Calculated properties

PET-MAD-S 1.6 (machine-learned potential) predicts that B6 Ta5 (space group Cmmm) has a ΔE_f of -0.86 eV per atom. r²SCAN predicts that Ag9Pd (space group P4/m) has a ΔE_f of -0.03 eV per atom.